Computed values

In experiments on BiF3 (Fm-3m), the density is 8.3 g/cm³ (cubic, 298 K). In experiments on BiF3 (phase not stated), the cohesive energy is 3.47 eV per atom (heats of formation). Within PBE, alpha-bismuth(III) fluoride is found to have a mass per unit volume of 9.12 g/cc, an energy above the lowest-energy combination of other phases of 269 meV per atom and a cohesion energy of 3.65 eV per atom.